Calculated properties

Crystal & Functional & Remark & Result \\
\hline
amorphous Si0.61Al0.39O1.805 & r2SCAN+rVV10 & a learned potential made the glass & mass density ρ_m 2.390 g/cc; E-modulus 77.888 GPa; mean number of nearest neighbours around a cation 4.065; bond length averaged over all bonds 1.681 Å; formation energy E_f -3.000 eV/atom \\
non-crystalline B$_{2}$O$_{3}$-SiO$_{2}$ (molar ratio 46:54) & r2SCAN with HSE06's shift & a learned potential made the glass & theoretical Tauc band gap 8.201 eV; refractive index at 633 nm 1.478 \\